First-principles data

## Cs$_{2}$ZnSnTe$_{4}$ (space group I-42m)
r2SCAN meta-GGA results
volume per atom: 39 A^3/atom

## Ca$_{2}$Ir$_{2}$In(100) (space group P4/mbm), 6.9 Å film
DFT (PBEsol) results
surface energy per unit area: 1.2 J m⁻²

## SrHOCl (space group P63mc), (11-20) surface, 10.3 Å film
HSE06 hybrid DFT results
height difference between the highest and lowest nuclei in the film: 8.933 angstrom
shortest interatomic distance: 0.958 angstrom

## monoclinic V6C5 (space group C2/m), neutral C vacancy (site 3 of 3), 33-atom cell, C-rich
MACE-MPA-0 (machine-learned potential) results
E$_{form}$: 1.1 eV

## LaAgOSe (space group P4/nmm), (100) surface, 8.2 Å film
HSE06 hybrid DFT results
surface energy per unit area: 0.8 J m⁻²

## HfNb$_{5}$C$_{4}$ (space group C2/m)
r2SCAN meta-GGA results
cell parameter a: 13.79 angstrom
unit cell dimension b: 3.157 angstrom
c-axis lattice parameter: 6.335 angstrom
crystallographic density D$_{x}$: 8.586 g/cm3
average nearest-neighbour interatomic distance: 2.197 angstrom
conventional-cell β: 104.3 °

## Y$_{6}$N$_{5}$F(010) (space group C2/m), 10.3 Å film
r2SCAN meta-GGA results
electronic DOS in a window of about ±0.2 eV centered on the Fermi energy: 0.200 states/eV per atom

## FeCu$_{2}$Pt$_{2}$Pd$_{4}$ (space group Imm2)
SevenNet-0 (machine-learned potential) results
volume per atom: 14 A^3/atom

## IrAsTe (space group Pmn2$_{1}$), neutral iridium antisite on the tellurium site (Ir$_{Te}$), 24-atom cell, from the pure elements
optB88-vdW results
remark: doubtful: it includes the strain energy of another functional's geometry
E$_{form}$: 2.4 eV

## TaNbGe4 (space group C2/m), (010) surface, 10.1 Å film
DFT (PBEsol) results
surface energy per unit area: 2.1 J m⁻²

## CaMgZn$_{2}$Al (space group I-4m2), neutral aluminum vacancy (V$_{Al}$), 25-atom cell, from the pure elements
DFT (PBEsol) results
E$_{form}$: 1.4 eV

## 2H-YCuO$_{2}$(11-20) (space group P6$_{3}$/mmc), 3.5 Å film
DFT-LDA results
remark: doubtful: it includes the strain energy of another functional's geometry
surface energy per unit area: 1.0 J m⁻²

## SrRu2IrGa4 (space group R-3m), neutral Sr vacancy, 32-atom cell
HSEsol results
electronic DOS in a window of about ±0.4 eV centered on the Fermi energy: 0.439 states/eV per atom

## TiNi$_{4}$Cu$_{3}$ (space group I4/mmm)
PET-OMat-S (machine-learned potential) results
volume per atom: 12 A^3/atom

## LiInW$_{2}$O$_{8}$ (space group C2/c), substitutional chlorine on the oxygen site (Cl$_{O}$) (site 4 of 4), 1 in 32
vdW-DF-C09 results
net spin magnetization integrated over the cell: 1 μ_B
largest atomic spin magnetic moment: 0.518 μ_B

## Fe$_{3}$PtNi$_{3}$ (space group I4mm)
r²SCAN+rVV10 results
electronic DOS in a window of about ±0.2 eV centered on the Fermi energy: 0.852 states/eV per atom
spin polarization near E$_{F}$: -65.02 %
largest atomic spin magnetic moment: 3.176 μ_B

## Ta$_{8}$CuAuGa$_{2}$ (space group P422)
r2SCAN meta-GGA results
cell parameter a: 6.320 angstrom
c-axis lattice parameter: 5.092 angstrom
crystallographic density D$_{x}$: 15.08 g/cm3
average nearest-neighbour interatomic distance: 2.613 angstrom
mean separation ⟨d⟩ between gallium and its 10 closest neighbors: 2.677 angstrom

## InNiGe (space group F-43m)
PET-OMat-S (machine-learned potential) results
E$_{f}$: -0.1 eV/atom

## Ni$_{6}$BSn$_{2}$(111) (space group Fm-3m), 4.3 Å film
PBEsol+DMFT results
computed energy band gap: 0.0 eV

## Mg4RhPd2Au (space group R-3m), neutral Mg-on-Rh antisite, 32-atom cell, from the pure elements
PET-MAD-S 1.6 (machine-learned potential) results
E$_{form}$: 1.1 eV

## MgIn2As2 (space group P63/mmc)
HSE06 hybrid DFT results
electronic DOS in a window of about ±0.2 eV centered on the Fermi energy: 0.046 states/eV per atom

## ZrTe, neutral Te vacancy in a sheet, 36-atom cell
HSE06 hybrid DFT results
remark: doubtful
CBM depth below vacuum: 3.7 eV

## NaNb$_{3}$O$_{8}$ (space group Ibam), substitutional tungsten on the niobium site (W$_{Nb}$) (8-fold site), 1 in 6
LAK results
net spin magnetization integrated over the cell: 1 μ_B
largest atomic spin magnetic moment: 0.776 μ_B

## Sr2CaAl9 (space group R-3m), neutral Al vacancy (site 3 of 3), 48-atom cell
DFT (PBEsol) results
electronic DOS in a window of about ±0.4 eV centered on the Fermi energy: 0.418 states/eV per atom